DFT results

| Formula | Functional | Energy relative to the starting structure [eV] |
|---|---|---|
| Si: silicon with 3 B added and 1 Si removed, in charge state −1, structure 60b70d | PBEsol | -0.14 |